At the rev-vdW-DF2//r2SCAN+rVV10 level, the reaction 1/2 O2(g) → O(surface) on Cl-terminated Ge(100)-(2×1) (one Cl on each dimer atom) after adsorption of 12.5 O per nm² (1.28 nm² cell) (remark: r2SCAN+rVV10 missed its lab check on metals; a rebuilt layer, which a real surface needn't reach) shows a coverage-averaged reaction energy, 0 → this coverage of -2.39 eV and a ΔE$_{r}$ averaged over the coverage interval starting at 6.2 nm⁻² and ending at this coverage of -2.38 eV.